| compound | symmetry | system | method | result |
|---|---|---|---|---|
| SnPtS2Se2 | C2 | iron on the tin site, substituted fraction x = 1/4 | r2SCAN | unit-cell parameter a 8.422 Å; cell parameter along the b axis 8.264 Å; lattice parameter c 5.010 Å; doped-site bond distance d_avg, averaged over the 6 nearest neighbours 2.635 Å; change in cell volume per atom -4.549 % |
| Rb3Cd2Cl7 | I4/mmm | - | HSE06 | calculated band gap 3.85 eV |
| LaY14Zr | P4/mmm | neutral lanthanum-on-yttrium antisite defect (site 3 of 5), supercell of 32 atoms | PBEsol | electronic DOS in a window of about ±0.4 eV centered on the Fermi energy 1.482 states/eV per atom |
| Sr2TeSeV4O16 | C2/m | - | SCAN0 | 50th-percentile optical transition energy 7.882 eV |